DFT results

N-substituted InAs (F-43m, As-site dopant fraction 6.25%, dopant concentration 1.1×10²¹ cm⁻³) (neutral dopants in a periodic supercell, lattice constants fixed at the undoped r2SCAN+rVV10 values, without SOC) was studied in HSE06 on r2SCAN geometries (remark: not checked against measurements; the doped cell's gap is inverted; the doped cell is a semimetal), where its energy separation of filled and empty bands in the doped crystal at the calculated k-points equals 0.001 eV.
As-doped β-Ga2O3 (C2/m, 1.67% of Ga sites substituted, 6.3×10²⁰ cm⁻³) (neutral dopants periodically arranged on Cs sites with 6-fold oxygen coordination, undoped lattice constants from r2SCAN, SOC omitted) was studied in r²SCAN (remark: not checked against measurements; another form is close in energy, and other methods may prefer it; other states lie between the host-like edges), where its energy separation of filled and empty bands in the doped crystal at the calculated k-points equals 1.585 eV.
Within LAK on r2SCAN+rVV10 geometries, HfS2 (P-3m1) with P on 1.04% of the S sites (3.1×10²⁰ cm⁻³) (bulk layered crystal, periodic array of neutral dopants, at the undoped r2SCAN+rVV10 lattice, no spin-orbit coupling) (remark: not checked against measurements; other states lie between the host-like edges) is found to have an energy separation of filled and empty bands in the doped crystal at the calculated k-points of 0.585 eV.
MgZnO2 (Pmc21) with Si on 12.5% of the Zn sites (2.6×10²¹ cm⁻³) (ordered alloy, periodic array of neutral dopants, at the undoped r2SCAN lattice, site symmetry m, no spin-orbit coupling) was studied in HSE06 on r2SCAN geometries (remark: not checked against measurements; the host is distorted throughout the cell), where its energy separation of filled and empty bands in the doped crystal at the calculated k-points equals 2.182 eV.